## Au<sub>2</sub>PtCs<sub>4</sub> (I-42d, No. 122)
r2SCAN meta-GGA results
density: 6.33 g/cm³
energy above competing phases: 40 meV/atom
cohesive energy: 2.42 eV/atom